First-principles data

DFT-HSE06 run on an O vacancy in amorphous In-Ga-Mg oxide (In:Ga:Mg = 1:1:1), mean over sites (remark: a learned potential made the glass; probably too shallow; leaves out levels buried in the valence band, so may be too shallow) finished: filled Kohn-Sham defect level relative to the conduction band minimum (charge 0) = -1.67 eV